Calculated properties

At the r2SCAN level, ScPt2Au (space group I-4m2) shows a ΔHf of -0.9 eV per atom.
According to r2SCAN, TiNiP2 (space group Pnma) has a ΔHf of -0.9 eV per atom.
At the r²SCAN+rVV10 level, C10H13ClN6O3 (space group P-1) shows a ΔHf of -0.3 eV per atom.
According to r²SCAN+U, Sr10Fe10O27 (space group Pmm2) has a ΔHf of -2.3 eV per atom.
According to r²SCAN+rVV10, Ca6PoSe5 (space group C2/m) has a ΔHf of -2.2 eV per atom.
At the r²SCAN+rVV10 level, C5H12N8O8 (space group I-4) shows a ΔHf of -0.2 eV per atom.
At the r²SCAN+rVV10 level, TaOsTe4 (space group Pmn21) shows a ΔHf of -0.3 eV per atom.
According to r²SCAN+rVV10, Ba4PCl5 (space group Immm) has a ΔHf of -2.6 eV per atom.
At the r2SCAN level, LiYCu2As2 (space group P-3m1) shows a ΔHf of -0.8 eV per atom.
According to r2SCAN, FeSn3Se (space group Pm-3m) has a ΔHf of 0.0 eV per atom.
At the r²SCAN+rVV10 level, CsRbCuBr4 (space group P21/m) shows a ΔHf of -1.3 eV per atom.
At the r2SCAN level, La2Rh3Al9 (space group C2/c) shows a ΔHf of -0.8 eV per atom.